Simulation summary

LiBiO3 in Pnna, element: O / r²SCAN / energy to create one oxygen vacancy on a crystal facet: -0.41 eV
Li2NiO3 in C2/m, element: O, u: Ni 4 / r²SCAN+U with 4 eV on Ni / energy to create one oxygen vacancy on a crystal facet: 0.09 eV
La4Ni3O8 in I4/mmm / r²SCAN+U / energy to create one oxygen vacancy on a crystal facet: 3.98 eV
BaTa2O6 in P63/mcm, element: O / r²SCAN / energy to create one oxygen vacancy on a crystal facet: 5.88 eV
La4Ni3O9 in Cmc21, element: O / r²SCAN+U / energy to create one oxygen vacancy on a crystal facet: 5.30 eV
Co2Mn4O11 in P-1 / r²SCAN+U / energy to create one oxygen vacancy on a crystal facet: 0.96 eV
CrTi23O48 in P1 / r²SCAN+U / energy to create one oxygen vacancy on a crystal facet: 4.06 eV
Sm2MnRhO6 in P21/c, element: O / r²SCAN+U / energy to create one oxygen vacancy on a crystal facet: 3.44 eV